NiAs-type magnesium selenide [No. 194] by WC → calculated band gap 2.32 eV [expt.: MgSe (zinc blende, F-43m): band gap = 4.05 eV (300 K)]